Calculated properties

Formula  Symmetry  Method  Remark  net magnetization [μ_B/atom]
cubic F6IrRbTc  F-43m, No. 216  r2SCAN meta-GGA  -  0.00
rhombohedral BiO6RbTi2  R3m, No. 160  r2SCAN+rVV10  -  0.00
orthorhombic AgP2RbSi  Fmmm, No. 69  r2SCAN meta-GGA  -  0.00
monoclinic AlFeO8P2  C2, No. 5  r2SCAN meta-GGA  -  0.00
orthorhombic Lu2Ru3Si5  Ibam, No. 72  r2SCAN meta-GGA  -  0.00
MnTe  I4/mmm  r2SCAN+rVV10  -  0.49
Rb2MnF6  Fm-3m  GGA-PBE  -  0.00
orthorhombic B3Cr2O8  I212121, No. 24  r2SCAN+U  the magnetic order is undecided  0.00
hexagonal Nb2Zn3Zr3  P63/mcm, No. 193  GGA-PBE  -  0.00
Dy3HgC  Pm-3m  r2SCAN+rVV10  4f moments left out  0.18
monoclinic Cl8PbTh  Cm, No. 8  r2SCAN+rVV10  -  0.00
tetragonal Sc3Si4TiZr2  P-4n2, No. 118  GGA-PBE  -  0.00
orthorhombic B2Be11C4Si  Pmmn, No. 59  r2SCAN+rVV10  -  0.00
monoclinic F7FeMnNa  Cc, No. 9  r2SCAN+U  the magnetic order is undecided  0.10
orthorhombic AlPO4 (aluminum phosphate)  Amm2, No. 38  GGA-PBE  -  0.00
BiTa7O19  P-6c2  r2SCAN+rVV10  -  0.00
orthorhombic CaNaO4V  Cmcm, No. 63  r2SCAN meta-GGA  -  0.00
Na2Ag2F9  C2  r2SCAN meta-GGA  -  0.00
tetragonal KPt2Te2  I4/mmm, No. 139  GGA-PBE  -  0.00
monoclinic AsS3  C2, No. 5  r2SCAN+rVV10  -  0.00
tetragonal Co13InLa6  I4/mcm, No. 140  r2SCAN meta-GGA  -  1.03
tetragonal MnCl2 (manganese(II) chloride)  P42/mnm, No. 136  r2SCAN+U  -  0.00
monoclinic F4NaNi  P21/c, No. 14  r2SCAN+rVV10  the magnetic order is undecided  0.17
cubic Ce3HIn  Pm-3m, No. 221  GGA-PBE  -  0.77